DFT results

[TASK] KYS2 [P63/mmc]: me* = 0.63 m₀
[PBEsol+D3(BJ)] tetragonal RbKCdO2 [I4mm, #107]: me* = 0.66 m₀
[DFT (r2SCAN)] cubic potassium thioarsenate [I-43m, #217], fixed Rb3AsS4 cell: me* = 0.99 m₀
[optB88-vdW] 1T-platinum disulfide [P-3m1, #164], [11-20], [0001] shear strain component = +6.75%: me* = 0.27 m₀
[DFT-PBEsol] KLaSn2O6 [P4/mmm]: me* = 0.21 m₀
[DFT-PBEsol] trigonal Pb3SnCd2S6 [P-3m1, #164] (remark: doubtful): me* = 0.20 m₀
[DFT (r2SCAN)] cubic SiC2N4 [Pn-3m, #224], (001) biaxial strain, ε = +2% (remark: doubtful): me* = 0.79 m₀
[hybrid DFT (HSE06)] NaNbO3 [P4mm] (remark: doubtful): me* = 0.43 m₀
[MS-B86bl] rhombohedral SrSnZr2O6 [R3, #146], at 16 GPa: me* = 0.67 m₀
[DFT (r2SCAN)] tetragonal Li4Sr4Bi3Sb [I4mm, #107], [100] axis strained uniaxially by +0.75% (remark: doubtful): me* = 0.53 m₀
[rev-vdW-DF2] trigonal Ca2PbCl6 [P-31c, #163]: me* = 3.01 m₀
[TM] rhombohedral MgLa2HfO6 [R-3, #148]: me* = 1.97 m₀
[TASK] monoclinic HfSnO4 [Pm, #6] (remark: doubtful: the cells may differ in a second way, such as a distortion that only some of them made, so their differences needn't come from the stated change): me* = 0.37 m₀
[DFT (r2SCAN)] BaSiO3 [P212121], -1.2% biaxial strain in the (100) plane: me* = 0.43 m₀
[r²SCAN+D3(BJ)] monoclinic ordered WSe1.25Te0.75 [Cm, #8], [010] axis strained uniaxially by +2.4%: me* = 0.52 m₀
[rVV10] triclinic C44H34N2O6 [P-1, #2] (remark: doubtful): me* = 3.81 m₀